Calculated properties

Within r2SCAN+rVV10, C10H14N4NiO10 [#2] is found to have a max. atomic spin moment ms of 1.677 μ_B.

Within MACE-MPA-0 (machine-learned potential), LaAuO2 [Pnnm] is found to have an incompressibility of 72 GPa.

Within r2SCAN+D4, MgZn3Se4 [P3m1] (on the lattice of MgZn3S4) is found to have an electron effective mass m* of 0.16 mₑ.

Within MS-PBEl, Ti2GaC MAX phase [P63/mmc] is found to have a mean atomic volume of 13.7 Å3/atom.